Computed values

crystal & space group & functional & density [g cm⁻³] & signed distance to the hull of all other phases (positive above) [meV/atom] & crystal binding energy relative to isolated atoms [eV per atom] \\
\hline
triclinic C4 Cl4 & P$\bar{1}$ & r2SCAN+rVV10 & 1.97 & 421 & 4.29 \\